r2SCAN predicts that BaPd<sub>6</sub>As<sub>2</sub> (P4/mmm, no. 123) has a closest Pd–As contact distance of 2.44 angstrom, a closest Pd–Pd contact distance of 2.77 angstrom and a closest Ba–As contact distance of 3.48 angstrom.
r2SCAN predicts that Dy<sub>2</sub>Zn<sub>17</sub> (P6<sub>3</sub>/mmc, no. 194) has a worst-axis resistivity scaling figure of merit ρ<sub>0</sub> × λ of 21.7 ×10⁻¹⁶ Ω m².
r²SCAN+rVV10 gives LuPSe4 (P-1) a calculated smallest valence-to-conduction band separation at the same k-point of 1.49 eV.
r2SCAN gives CrFeIr<sub>6</sub> (P4/mmm, no. 123) a ħω_p (intraband, unscreened) of 5.58 eV, a smallest principal Drude plasma energy ħω_p of 5.31 eV, a plasmonic quality factor −ε<sub>1</sub>/ε<sub>2</sub> at 633 nm of 0.23, a solar absorptance of an opaque sample of 27 %, a light transmittance τ<sub>v</sub> of a 10 nm layer of 9 % and a hyperbolic window width of 0.00 eV.
r2SCAN gives La<sub>5</sub>AgZn<sub>4</sub> (P4/mmm, no. 123) a silver electric field gradient (V<sub>zz</sub>) of -0.60 ×10²¹ V/m² and a silver electric field gradient (EFG) asymmetry parameter of 0.00.
r2SCAN gives TaVGeC (P-6m2, no. 187) a worst-axis resistivity scaling figure of merit ρ<sub>0</sub> × λ of 19.9 ×10⁻¹⁶ Ω m².
r²SCAN+U predicts that Ni<sub>2</sub>MnIrO<sub>8</sub> (Cmmm, no. 65) has a mean Bader basin volume V<sub>Bader</sub> of Ni of 7.9 Å3, a mean Bader basin volume V<sub>Bader</sub> of Mn of 6.6 Å3, a mean Bader basin volume V<sub>Bader</sub> of Ir of 10.5 Å3 and a mean Bader basin volume V<sub>Bader</sub> of O of 10.9 Å3.
r2SCAN predicts that Ag<sub>2</sub>SnAsS<sub>4</sub> (P1, no. 1) has a N(E<sub>F</sub>) with SOC of 0.56 per eV per atom.
HSE06 gives Cs<sub>3</sub>KAu<sub>4</sub> (Pmmm, no. 47) a calculated band gap E<sub>g</sub> of 0.63 eV.
r2SCAN gives Pd8GaSi2 (C2/m) a ħω_p (intraband, unscreened) of 5.01 eV, a smallest principal Drude plasma energy ħω_p of 4.45 eV, an energy of the lowest plasmon mode of 16.66 eV, a plasmonic quality factor −ε<sub>1</sub>/ε<sub>2</sub> at 633 nm of 0.13, a solar absorptance of an opaque sample of 39 % and a light transmittance τ<sub>v</sub> of a 10 nm layer of 27 %.
r2SCAN gives LaCu<sub>2</sub>InSn (P4/nmm, no. 129) an atomic volume of 21.4 Å³/atom.
r2SCAN predicts that Na<sub>2</sub>RuH<sub>6</sub> (Cmcm, no. 63) has a closest Ru–H contact distance of 1.65 angstrom and a closest Na–H contact distance of 2.26 angstrom.